Q: What does B3LYP-D4/C-PCM with 12 explicit outer waters give for the neutral complex [Ge(C7H5O3)(OH)3(H2O)] in water (trigonal bipyramidal, singlet, ligand bound by 1 carboxyl O, protonated at phenolic O; ligand, in any protonation state: salicylate)?
A: The mean bond length from Ge to the ligand's carboxyl O is 1.923 Å, the mean bond length from Ge to hydroxide is 1.780 Å, the mean bond length from Ge to water is 2.101 Å, the number of hydrogen bonds donated to the outer waters is 4 and the number of hydrogen bonds accepted from the outer waters is 5.